Simulation summary

Task: estimate the DFT (LDA) result for V2MnRu in #123 (on the lattice of V2MnCo).
Answer: density of electronic states g(E) within roughly 0.2 eV on either side of the Fermi level 0.724 states/eV per atom and average band velocity magnitude at EF 3.336 10⁵ m/s

Task: estimate the DFT-r2SCAN result for K3Sb in #194.
Answer: calculated minimum direct energy gap 0.823 eV
When it is measured, the band gap is 1.1 eV (hexagonal, Na3As type, n-type).

Task: estimate the DFT (LDA) result for Sr2ScTaO6 in #123 (+1.8% shear strain between [110] and [001]) (remark: doubtful).
Answer: mh* (harmonic average over directions) 1.380 m₀

Task: estimate the PET-OMat-S (machine-learned potential) result for SrZn2Ag in #123.
Answer: E_f -0.11 eV atom⁻¹